Simulation summary

| Compound | Space group | Case | Method | Result | measured |
|---|---|---|---|---|---|
| SrSbAsO₆ | P312, no. 149 | sheared by +4.5% between the [11̄00] and [0001] axes | DD-RSH-CAM | strong-absorption edge at α = 10 × 10⁴ cm⁻¹ 7.563 eV; reflectance (589 nm) 6.651 %; optical constant n at 589 nm 1.695; absorption index k at 589 nm 0.000; optical constant n at 193 nm 1.883; absorption index k at 193 nm 0.000 | - |
| Co7Ag | P-6m2 | +2.4% uniaxial strain along [11-20] | GGA-PBEsol | unit-cell parameter a 5.041 Å; unit cell dimension c 4.020 Å; density 9.609 g/cm^3; average nearest-neighbor distance 2.444 Å; shortest Ag–neighbor distance in the first coordination shell 2.514 Å; longest center-to-vertex distance in the Ag coordination polyhedron 2.585 Å | - |
| wolframite-type GaTaO4 | P2/c | - | HSE | strong-absorption edge at α = 10 × 10⁴ cm⁻¹ 5.710 eV; reflectance (589 nm) 12.76 %; optical constant n at 589 nm 2.111; absorption index k at 589 nm 0.000; optical constant n at 193 nm 3.028; absorption index k at 193 nm 0.800 | - |
| monoclinic HfO2 | P21/c | -2.25% biaxial strain in the (001) plane | mBJ | theoretical bandgap 5.78 eV | unstrained HfO2 (monoclinic, P21/c): band gap 5.7 eV |
| ordered Zr₀.₇₅Ti₀.₂₅Sb | P3m1, no. 156 | - | GGA-PBEsol | enthalpy of formation -0.65 eV per atom | - |
| SnReS₄ | C2/m, no. 12 | at a pressure of 4 GPa | LDA | density of electronic states g(E) within roughly 0.2 eV on either side of the Fermi level 0.613 states/eV per atom; largest single-site spin moment (m_max) 0.000 μB | - |
| MnCu₂Pt₂Pd₄ | Imm2, no. 44 | - | GGA-PBEsol | density 13.29 g/cm^3; average nearest-neighbor distance 2.633 Å; unit-cell parameter a 3.832 Å; b 8.093 Å; unit cell dimension c 8.045 Å; average Mn-site bond length (12 nearest neighbors) 2.671 Å | - |
| BaSrCl4 | P4/mmm | +1.6% biaxial strain in the (110) plane | PBE0 | theoretical bandgap 6.97 eV | - |
| Mg5ZnS2Te4 | P3m1 | - | SOGGA | c13 29.47 GPa; c33 74.96 GPa; c44 9.88 GPa; isotropic Poisson ratio (VRH) 0.359; polycrystalline P-wave velocity 4.082 km/s; vt (polycrystal) 1.915 km/s | - |
| C₂₆H₁₆O₂ | P2₁/c, no. 14 | +3% biaxial strain in (010), no Poisson relaxation | r²SCAN+D3(BJ) | average electron effective mass 1.97 m_0 | - |
| Hg₄P₂BrCl | I4̄, no. 82 | - | GGA-PBEsol | atomic volume 29.0 Å3/atom | - |
| HfPdFeGa | I4̄m2, no. 119 | - | rev-vdW-DF2 | density of electronic states g(E) within roughly 0.4 eV on either side of the Fermi level 0.563 states/eV per atom; largest single-site spin moment (m_max) 1.260 μB | - |
| YSi₂ | P6/mmm, no. 191 | under uniaxial strain of -1% in the [0001] direction | HSE | theoretical bandgap 0.00 eV | unstrained YSi2 (phase not stated): band gap 0 eV (metallic, no gap) |
| In6PAs5 | C222 | +3% biaxial strain in the (100) plane | SOGGA11 | theoretical bandgap 0.00 eV | - |
| LaFe₂Ga | P6₃/mmc, no. 194 | with the lattice vectors of LaFe₂Si | PBEsol+DMFT | largest lasting magnetic moment of any d shell in the paramagnetic regime 1.362 μB; maximum instantaneous local moment of a d shell 2.139 μB; quasi-particle mass in units of the bare band mass 3.147 | - |
| CaAl2Te4 | I422 | - | r²SCAN | hole eff. mass (directional harmonic avg.) 0.511 m_0 | - |